First-principles data

HSE06 with r2SCAN's spin-orbit shift gives the MoTeSe/Mo<sub>0.5</sub>W<sub>0.5</sub>Te<sub>2</sub> vdW heterojunction a computed lower sheet's gap of 1.286 eV and a computed upper sheet's gap of 1.592 eV.

HSE06 with r2SCAN's spin-orbit shift predicts that the HfSeS/Mo<sub>0.25</sub>W<sub>0.75</sub>Se<sub>2</sub> vdW heterojunction has a computed lower sheet's gap of 1.741 eV and a computed upper sheet's gap of 1.411 eV.